{"formula": "Th2Ru9B6 (thorium ruthenium boride)", "sg": "P6/mmm, hexagonal", "case": "NSP calculation", "xc": "r²SCAN", "E_form [eV/atom]": -0.4}
{"formula": "BaCo2F6 (barium cobalt fluoride)", "sg": "Fm-3m, cubic", "xc": "r2SCAN+U", "E_form [eV/atom]": -2.9}
{"formula": "LiScTiO4 (lithium scandium titanium oxide)", "sg": "Imma, orthorhombic", "xc": "r²SCAN", "E_form [eV/atom]": -3.3}
{"formula": "HBrO", "sg": "Pnma", "xc": "optB86b-vdW", "E_form [eV/atom]": -0.4}
{"formula": "Cs2SnO2Se", "sg": "Cmcm", "xc": "r2SCAN+rVV10", "E_form [eV/atom]": -1.7}
{"formula": "trimanganese diphosphide", "sg": "P42/mcm, tetragonal", "xc": "r2SCAN+rVV10", "E_form [eV/atom]": -0.5}
{"formula": "ThMn2Fe2Si4 (thorium manganese iron silicide)", "sg": "P4mm, tetragonal", "xc": "r²SCAN", "E_form [eV/atom]": -0.4}
{"formula": "AuBi2I (gold bismuth iodide)", "sg": "P-3m1, trigonal", "xc": "r²SCAN", "E_form [eV/atom]": -0.1}
{"formula": "intermetallic La2MgAl2", "sg": "Cmmm, orthorhombic", "xc": "r²SCAN", "E_form [eV/atom]": -0.3}
{"formula": "FeOHCl", "sg": "Cmc21, orthorhombic", "xc": "r²SCAN", "E_form [eV/atom]": -1.1}
{"formula": "BaGdScO4 (barium gadolinium scandium oxide)", "sg": "Cmcm, orthorhombic", "xc": "r²SCAN", "E_form [eV/atom]": -3.6}
{"formula": "K2HfO3 (potassium hafnium oxide)", "sg": "P63/mcm, hexagonal", "xc": "r²SCAN", "E_form [eV/atom]": -2.6}